First-principles data

formula  space group  system  theory  remark  result
Ta30Ti45N25 with an amorphous structure  -  melt-quenched  r²SCAN on PBEsol geometries  one sample is partly crystalline; a learned potential made the glass  total DOS per atom at the Fermi energy 0.65 states/(eV atom)
Rh2Si with an amorphous structure  -  melt-quenched  GGA-PBEsol  a learned potential made the glass  total DOS per atom at the Fermi energy 0.74 states/(eV atom); energy above the Pnma crystal 0.191 eV/atom
cubic Al3Sc  Pm-3m  freestanding (111) thin film (t = 1.89 nm), 8 atomic layers, with 3.5 O atoms/nm² adsorbed in an ordered layer on the top face  PBEsol on rescaled r²SCAN geometries  -  Fermi-level DOS normalized per conductor atom 0.344 states/(eV atom)
cubic Ir  Fm-3m  freestanding (110) thin film (t = 0.68 nm), 5 atomic layers  r²SCAN  magnetic here, unlike the bulk, perhaps spuriously; functionals differ widely on its moments  g(EF), electronic density of states per atom at the Fermi level 1.03 states/(eV atom)
cubic Mo  Im-3m  freestanding NW (wire axis ∥ [111], D = 1.64 nm), 37 atoms per repeat  r²SCAN  -  g(EF), electronic density of states per atom at the Fermi level 0.785 states/(eV atom)
monoclinic CuAl  C2/m  randomly distributed substitutional Cu on Al sites, 6.0 per 100 lattice sites, or 12% of the Al sites  LDA on PBEsol geometries  -  g(EF), electronic density of states per atom at the Fermi level 0.22 states/(eV atom)
cubic TiN  Fm-3m  freestanding (110) thin film (t = 0.45 nm), 3 atomic layers  PBEsol on rescaled r²SCAN geometries  -  g(EF), electronic density of states per atom at the Fermi level 0.534 states/(eV atom)
orthorhombic ZrSi2  Cmcm  randomly distributed Zr vacancies, 11.8 per 100 lattice sites, or 35% of the Zr sites  r²SCAN on PBEsol geometries  many defects may have changed form on relaxing; a cell changed shape, which a film might not allow  g(EF), electronic density of states per atom at the Fermi level 0.35 states/(eV atom)
cubic Rh  Fm-3m  freestanding (111) thin film (t = 1.76 nm), 8 atomic layers, with 8 H atoms/nm² adsorbed in an ordered layer on the top face  RPBE on rescaled r²SCAN geometries  functionals differ widely on its moments  Fermi-level DOS normalized per conductor atom 1.56 states/(eV atom)
Mo3Al  Pm-3n  free-standing 0.19 nm thick (100) film, 1 atomic layer, both faces Al/Mo-terminated  RPBE on rescaled r²SCAN geometries  functionals differ widely on its moments  g(EF), electronic density of states per atom at the Fermi level 1.10 states/(eV atom)
cubic Cu  Fm-3m  H atoms randomly occupying interstitial sites, 5.8 per 100 lattice sites  r²SCAN on PBEsol geometries  -  g(EF), electronic density of states per atom at the Fermi level 0.27 states/(eV atom)
hexagonal MoP  P-6m2  freestanding (0001) thin film (t = 3.98 nm), 25 atomic layers, both faces Mo-terminated  r²SCAN  -  g(EF), electronic density of states per atom at the Fermi level 0.431 states/(eV atom)